1. amorphous InGaZnO4 cooled from the melt at 3 K/ps, O atom (bonded to 2 In and 2 Zn at 1.97 to 2.30 Å), quenched structure 3, no defects: r²SCAN with semicore states (remark: such values missed their lab check; a learned potential made the glass) ¹⁷O QCC (C_Q) 2.31 MHz